DFT results

With rev-vdW-DF2, we obtain for V₇PbAl₄C₄ in P6̄m2 (intermediate pair configuration) an average DOS within approximately ±0.4 eV of the Fermi level of 0.621 states/eV per atom.
With r2SCAN, we obtain for a nickel atom occupying a cobalt lattice site (Ni_Co) in D019 WCo₃ (1 out of 18) an average DOS within approximately ±0.4 eV of the Fermi level of 0.620 states/eV per atom, a spin polarization near the Fermi level of 0.30 %, a M_tot per cell of 9.01 μB and a largest atomic spin magnetic moment of 0.760 μB.
With r2SCAN, we obtain for a manganese atom occupying an iridium lattice site (Mn_Ir) in CsCl-type IrAl (1 out of 16) an average DOS within approximately ±0.4 eV of the Fermi level of 0.124 states/eV per atom.
Calculations on a silver atom occupying a copper lattice site (Ag_Cu) (site 3 of 5) in Pt₇Cu₅ in P4mm (doped with 5% silver) with r2SCAN (remark: doubtful) yield an average DOS within approximately ±0.4 eV of the Fermi level of 0.966 states/eV per atom.
Calculations on a fluorine atom occupying a nitrogen lattice site (F_N) in Nb₂WCN₂ in P6̄m2 (1 out of 8) with r2SCAN-L yield an average DOS within approximately ±0.4 eV of the Fermi level of 0.321 states/eV per atom.
Calculations on FeCo₅Pt₆ in P4/mmm with r2SCAN yield an average DOS within approximately ±0.4 eV of the Fermi level of 0.779 states/eV per atom, a spin polarization near the Fermi level of -61.29 % and a largest atomic spin magnetic moment of 3.166 μB.
With PBEsol, we obtain for a neutral vacant silicon site (Va_Si) (site 2 of 2) in TiMoSi₂C₄ in P3m1 (32-atom host supercell) an average DOS within approximately ±0.4 eV of the Fermi level of 0.261 states/eV per atom.
With r2SCAN+D3(BJ), we obtain for a neutral vacant selenium site (Va_Se) (site 7 of 7) in ordered HfSe₁.₇₅Te₀.₂₅ in P3m1 (36-atom host supercell) an average DOS within approximately ±0.4 eV of the Fermi level of 0.304 states/eV per atom.
With r2SCAN-L, we obtain for Y substituting for Hf in HfZr2Ru3 in P4/mmm (1 in 4) an average DOS within approximately ±0.4 eV of the Fermi level of 0.295 states/eV per atom.
With PBEsol, we obtain for a silicon atom occupying a phosphorus lattice site (Si_P) (next to 3 Al and 1 In) in InAl₂P₂Sb in P3m1 (doped with 12.5% silicon) an average DOS within approximately ±0.4 eV of the Fermi level of 0.098 states/eV per atom.
Calculations on a neutral vacant barium site (Va_Ba) in LiBa₂PtO₆ in Fm3̄m (40-atom host supercell) with LAK yield an average DOS within approximately ±0.4 eV of the Fermi level of 0.754 states/eV per atom.
With PBEsol, we obtain for Cu₆AlGe in P4/mmm an average DOS within approximately ±0.4 eV of the Fermi level of 0.301 states/eV per atom and a mixing energy relative to Cu₃Ge and Cu₃Al in the Pm3̄m structure of 4.441 meV/atom.
Calculations on Sc2RhGa3 in P63/mmc with PBEsol (remark: doubtful: the average over energy may be far from the value at the Fermi level itself, and can even change the other way) yield an average DOS within approximately ±0.4 eV of the Fermi level of 0.656 states/eV per atom.
Calculations on a neutral Nb-on-Ir antisite in TaNb5Ir2 in P-4m2 (32-atom cell) with r2SCAN yield an average DOS within approximately ±0.4 eV of the Fermi level of 0.664 states/eV per atom.
With GAM, we obtain for a lead atom occupying a gold lattice site (Pb_Au) in tetra-auricupride (AuCu) (1 out of 16) (remark: doubtful: this method may have relaxed the cell to another structure than the given one) an average DOS within approximately ±0.4 eV of the Fermi level of 0.293 states/eV per atom.
With r2SCAN, we obtain for neutral platinum on the magnesium site (Pt_Mg) in Mg₂Pt₃Ga₂ in R3̄m (28-atom host supercell) an average DOS within approximately ±0.4 eV of the Fermi level of 0.296 states/eV per atom.
Calculations on a mercury atom occupying an aluminum lattice site (Hg_Al) (6-fold site) in Nb₆Al₇ in R3̄m (1 out of 28) with r2SCAN yield an average DOS within approximately ±0.4 eV of the Fermi level of 0.551 states/eV per atom.
With PBEsol, we obtain for V₅Pt₄Pd in P4/mmm an average DOS within approximately ±0.4 eV of the Fermi level of 0.858 states/eV per atom.
With PBEsol, we obtain for a neutral vacant tungsten site (Va_W) (site 1 of 3) in ordered Ta₀.₅Nb₀.₅W₃ in Cmmm (32-atom host supercell) an average DOS within approximately ±0.4 eV of the Fermi level of 0.532 states/eV per atom.
Calculations on MnIr2Co in P4/mmm with PBEsol yield an average DOS within approximately ±0.4 eV of the Fermi level of 1.079 states/eV per atom, a spin polarization near the Fermi level of 41.23 % and a largest atomic spin magnetic moment of 2.408 μB.
With r2SCAN, we obtain for a neutral vacant palladium site (Va_Pd) in Hf₂Pd in Fd3̄m (24-atom host supercell) an average DOS within approximately ±0.4 eV of the Fermi level of 0.995 states/eV per atom.
Calculations on Al substituting for Sn (9-fold site) in Ba3In2Sn3 in P21/m (1 in 12) with r2SCAN yield an average DOS within approximately ±0.4 eV of the Fermi level of 0.362 states/eV per atom.
Calculations on La2Cu6P3 in P31m with HSE12 yield an average DOS within approximately ±0.4 eV of the Fermi level of 0.331 states/eV per atom.
Calculations on Hf2Si in I4/mcm with HSE06 yield an average DOS within approximately ±0.4 eV of the Fermi level of 0.301 states/eV per atom.
With HSE06, we obtain for neutral hydrogen in an interstitial position (Hᵢ) in Sc₈C₂O in C2/m (33-atom host supercell) an average DOS within approximately ±0.4 eV of the Fermi level of 0.760 states/eV per atom.
Calculations on TiPt₄Pd₃Si₈ in Pm with optPBE-vdW yield an average DOS within approximately ±0.4 eV of the Fermi level of 0.383 states/eV per atom.
With HSEsol, we obtain for a neutral vacant niobium site (Va_Nb) (site 3 of 5) in ordered NbAs₀.₃₇₅P₀.₆₂₅ in Cmm2 (32-atom host supercell) an average DOS within approximately ±0.4 eV of the Fermi level of 0.303 states/eV per atom.
With r2SCAN, we obtain for a gallium atom occupying a silicon lattice site (Ga_Si) in Co₂CuSi₂ in P4/mbm (1 out of 12) an average DOS within approximately ±0.4 eV of the Fermi level of 0.337 states/eV per atom.
With PBEsol, we obtain for a substitutional antimony dopant (Sb_Te) in tellurium in Pm3̄m (1 out of 64) an average DOS within approximately ±0.4 eV of the Fermi level of 0.579 states/eV per atom.
With HSE06, we obtain for an oxygen atom occupying a carbon lattice site (O_C) in diniobium carbide in P3̄m1 (1 out of 9) an average DOS within approximately ±0.4 eV of the Fermi level of 0.311 states/eV per atom.
With SCAN+rVV10, we obtain for Ga₅Al₇ in C2/m an average DOS within approximately ±0.4 eV of the Fermi level of 0.410 states/eV per atom.
Calculations on a mercury atom occupying a gallium lattice site (Hg_Ga) in Ti₃Cu₂Ga in P4/mmm (1 out of 4) with LDA yield an average DOS within approximately ±0.4 eV of the Fermi level of 1.142 states/eV per atom.